{"formula": "β-Ga2O3", "sg": "C2/m", "case": "In on Ga's site next to interstitial Li, charge +1, on the Ga site with 6 O at 1.94 to 2.07 Å, atom: Li with 4 O at 1.74 to 2.28 Å and 3 Ga at 2.33 to 2.56 Å, part of the defect", "xc": "HSE06 ΔSCF on r²SCAN geometries", "remark": "such values missed their lab check, which had only other elements", "Li 1s core-level binding energy shift relative to substitutional Li on the Ga site in charge state -2 [eV]": 2.04}